DFT results

Task: estimate the DFT (LDA) result for Sr₃MgIn intermetallic (Cmcm).
Answer: shear modulus of elasticity 16 GPa and E-modulus 39 GPa

Q: What does r²SCAN+rVV10 give for NaPrTe₂ (sodium praseodymium telluride) (Fd3̄m)?
A: The shear modulus of elasticity is 20 GPa and the E-modulus is 50 GPa.

Task: estimate the DFT-r2SCAN result for YCo₁₂B₆ (yttrium cobalt boride) (R3̄m).
Answer: shear modulus of elasticity 118 GPa and E-modulus 298 GPa

Task: estimate the DFT-r2SCAN result for Y₁₀Sn₃Sb₃ (yttrium tin antimonide) (P6̄2m).
Answer: shear modulus of elasticity 45 GPa and E-modulus 110 GPa